Simulation summary

Q: What does r2SCAN+rVV10 give for monoclinic ScCuSe$_{2}$ (C2/m)?
A: The work of adhesion to Ag(001) (r2SCAN+rVV10) is 0.78 J/m2, the r2SCAN+rVV10 interfacial energy with Ag(001) is 0.92 J/m2 and the r2SCAN+rVV10 wetting ratio with Ag(001) is 0.30.

Q: What does r2SCAN+rVV10 give for tetragonal PrOI(001)/cubic AlAs(110)?
A: The interfacial work of separation is 0.168 J/m2, the shortest distance across the interface is 3.80 Å and the interfacial dipole is -0.0777 eV.

Q: What does r2SCAN+rVV10 with HSE06 band edges give for the monoclinic ZrSe$_{3}$(001)/tetragonal CuInS$_{2}$(110) heterojunction?
A: The ΔE$_{v}$ (film relative to the substrate) is -0.306 eV and the ΔE$_{c}$ (film relative to the substrate) is -0.548 eV.

Task: estimate the r2SCAN with HSE06 band edges result for RhGe deposited on SiGe(110).
Answer: Schottky barrier Φ$_{n}$ 0.816 eV and Schottky barrier Φ$_{p}$ 0.218 eV